Simulation summary

Within HSE06 on r2SCAN geometries, an extra Li atom in densified amorphous SiO2 (q = 0, average of the lowest-energy sites of the cells) (remark: not checked against measurements; the glass is a bond-switching model; charge or spin leaves the guest in some cells) is found to have a solution energy (atomic Li reference) of -1.21 eV.

One O atom captured by the Ni monovacancy in trinickel aluminide (Pm-3m, No. 221) (O adjacent to 4 Ni, including the cost of creating the vacancy, H2O as O source with H2 as by-product, elemental reservoir for the removed Ni) was studied in r2SCAN (remark: not checked against measurements; run without spin, though r2SCAN would give the crystal moments), where its energy of solution ΔE_sol (ZPE not included) equals 2.53 eV and its E_sol (with ZPE) equals 2.29 eV.

Within optB86b-vdW on r2SCAN geometries, interstitial Mn in TaC (Fm-3m) (remark: not checked against measurements) is found to have a heat of solution of Mn from bulk manganese of 5.87 eV.

Within RPBE on rescaled r2SCAN geometries, the bound vacancy–boron pair in rhodium (Fm-3m, No. 225) (B coordinated by 5 Rh, vacancy formation energy included, relative to α-rhombohedral boron) (remark: not checked against measurements) is found to have an energy of solution ΔE_sol (ZPE not included) of 0.96 eV.

Within PBEsol on r2SCAN geometries, germanium incorporated on the silicon sublattice in molybdenum disilicide (I4/mmm, No. 139) (chemical potentials bounded by the elemental phases or spontaneous vacancy formation, competing compounds not considered) (remark: not checked against measurements; may not be converged with the cell's size) is found to have a dissolution energy of Ge from bulk Ge (Mo-rich) of -0.23 eV and a dissolution energy of Ge from bulk Ge (Si-rich) of 0.67 eV.

Chromium incorporated on the copper sublattice in copper dialuminide (I4/mcm, No. 140) was studied in optB86b-vdW on r2SCAN geometries (remark: not checked against measurements), where its solution energy of Cr relative to bulk Cr and bulk Cu equals 1.03 eV.

Within r2SCAN+rVV10 on r2SCAN geometries, a single interstitial Li atom in a-Ga2O3 (net charge +1, Fermi energy at midgap, cell average over ground-state sites) (remark: not checked against measurements; a learned potential made the glass) is found to have a heat of solution relative to bulk Li of -3.60 eV and a solution energy (atomic Li reference) of -5.22 eV.

Within r2SCAN, an extra Pb atom in amorphous InGaZnO4 (charge +2, Fermi level at mid-gap, mean over cells' lowest sites) (remark: not checked against measurements; a learned potential made the glass) is found to have a heat of solution relative to bulk Pb of -1.88 eV and a solution energy (atomic Pb reference) of -4.69 eV.

Within PBEsol on r2SCAN geometries, an extra Mo atom in amorphous SiOCN with 11% H (charge +2, Fermi level at mid-gap, mean over cells' lowest sites) (remark: not checked against measurements; the glass is a bond-switching model; the glass settled further in some cells) is found to have a heat of solution relative to bulk Mo of 6.00 eV and a solution energy (atomic Mo reference) of -1.12 eV.

an extra lead atom in fluorosilicate glass (SiOF) with F content of 7% (net charge +2, Fermi energy at midgap, cell average over ground-state sites) was studied in HSE06 on r2SCAN geometries (remark: not checked against measurements; the glass is a bond-switching model), where its solution energy (atomic Pb reference) equals -0.72 eV.

Within RPBE on r2SCAN geometries, a single interstitial Ta atom in a-Ta4N5 (initial guess: largest voids, structure relaxed, mean across sites) (remark: not checked against measurements; a learned potential made the glass; the glass settled further at some sites) is found to have a heat of solution relative to bulk Ta of 0.35 eV.

Within PBEsol on rescaled r2SCAN geometries, interstitial iodine in tungsten (Im-3m, No. 229) (preferred site, I adjacent to 9 W, host W shifted off lattice positions, I from HI with H2 evolution) (remark: not checked against measurements; the small cell strains the interstitial, raising its energy) is found to have an energy of solution ΔE_sol (ZPE not included) of 13.84 eV and an energy of solution corrected for zero-point vibrations using r2SCAN frequencies of 13.88 eV.

Tungsten incorporated on the nickel sublattice in nickel monoaluminide (Pm-3m, No. 221) was studied in optB86b-vdW on r2SCAN geometries (remark: not checked against measurements), where its solution energy of W relative to bulk W and bulk Ni equals 2.58 eV.

a single interstitial Li atom in a-ZrO2 (net charge +1, Fermi energy at midgap, cell average over ground-state sites) was studied in r2SCAN+rVV10 on r2SCAN geometries (remark: not checked against measurements; a learned potential made the glass), where its heat of solution relative to bulk Li equals -2.91 eV and its solution energy (atomic Li reference) equals -4.53 eV.

One H2 molecule in amorphous Ta2O5 (at one cell's lowest site, centred 2.4 Å from the nearest atom of the undisturbed glass, closest contact H to O 2.21 Å) was studied in rev-vdW-DF2 on r2SCAN+rVV10 geometries (remark: not checked against measurements; a learned potential made the glass), where its incorporation energy E_inc (free-gas reference, negative means bound) equals 0.08 eV.

Interstitial ruthenium in niobium nitride (P-6m2, No. 187) was studied in optB86b-vdW on r2SCAN geometries (remark: not checked against measurements), where its heat of solution of Ru from bulk ruthenium equals 10.33 eV.

Mo dissolved interstitially in low-k organosilicate glass (SiCOH) with two CH3 groups for every three Si (q = 0, average of the lowest-energy sites of the cells) was studied in r2SCAN (remark: not checked against measurements; the glass is a bond-switching model), where its heat of solution relative to bulk Mo equals 4.75 eV and its solution energy (atomic Mo reference) equals -0.87 eV.

an extra Sn atom in amorphous SiO2 (charge +1, Fermi level at mid-gap, mean over cells' lowest sites) was studied in PBEsol on r2SCAN geometries (remark: not checked against measurements; a learned potential made the glass), where its heat of solution relative to bulk Sn equals 2.31 eV and its solution energy (atomic Sn reference) equals -1.26 eV.

Interstitial aluminum in divanadium nitride (P-31m, No. 162) was studied in r2SCAN (remark: not checked against measurements), where its heat of solution of Al from bulk aluminum equals 5.29 eV.

Within RPBE on r2SCAN geometries, tantalum incorporated on the silicon sublattice in pentatitanium trisilicide (P6_3/mcm, No. 193) (chemical potentials bounded by the elemental phases or spontaneous vacancy formation, competing compounds not considered) (remark: not checked against measurements) is found to have a dissolution energy of Ta from bulk Ta (Ti-rich) of 1.46 eV and a dissolution energy of Ta from bulk Ta (Si-rich) of 3.46 eV.

a single interstitial Ag atom in a-Ta4N (initial guess: largest voids, structure relaxed, mean across sites) was studied in RPBE on r2SCAN geometries (remark: not checked against measurements; a learned potential made the glass), where its heat of solution relative to bulk Ag equals 1.07 eV.

Within PBEsol on rescaled r2SCAN geometries, P trapped at a vacancy of Al in RuAl (Pm-3m) (P next to 8 Ru and 6 Al, including the vacancy's formation, P taken from P2 gas, removed Al referred to the pure element) (remark: not checked against measurements) is found to have an energy of solution ΔE_sol (ZPE not included) of -1.62 eV and an energy of solution corrected for zero-point vibrations using r2SCAN frequencies of -1.60 eV.

Within PBEsol on r2SCAN geometries, an additional Ca atom in carbon-doped oxide (SiCOH) with one methyl per Si atom (q = 0, average of the lowest-energy sites of the cells) (remark: not checked against measurements; the glass is a bond-switching model) is found to have a heat of solution relative to bulk Ca of 0.01 eV and a solution energy (atomic Ca reference) of -2.10 eV.

Within r2SCAN, a single interstitial Ru atom in a-WSi2 (initial guess: largest voids, structure relaxed, mean across sites) (remark: not checked against measurements; a learned potential made the glass) is found to have a heat of solution relative to bulk Ru of -1.37 eV.